First-principles data

| crystal | symmetry | method | result |
|---|---|---|---|
| Cu2HgSnSe2S2 | Fmm2, orthorhombic | DFT-HSE06 | high-frequency dielectric constant ε∞ 9.39; refractive index (RI) 3.06; refractive index anisotropy (Δn) 0.133; sub-bandgap reflectance 0.258; electronic polarisability 32.3 Å³ per formula unit |
| Li2MnF6 | P-3m1 | DFT-HSE06 | high-frequency dielectric constant ε∞ 2.45; refractive index (RI) 1.56; refractive index anisotropy (Δn) 0.023; sub-bandgap reflectance 0.048; electronic polarisability 7.03 Å³ per formula unit |
| CaCoP2O7 | P-1, triclinic | r2SCAN+U and HSE06 | high-frequency dielectric constant ε∞ 2.86; ionic permittivity 5.87; refractive index (RI) 1.69; refractive index anisotropy (Δn) 0.017; sub-bandgap reflectance 0.066; electronic polarisability 11.5 Å³ per formula unit |
| SrRh2(P2O7)2 | P-1 | DFT-r2SCAN | high-frequency dielectric constant ε∞ 3.65; ionic permittivity 4.31; refractive index (RI) 1.91; refractive index anisotropy (Δn) 0.134; sub-bandgap reflectance 0.098; electronic polarisability 28.2 Å³ per formula unit |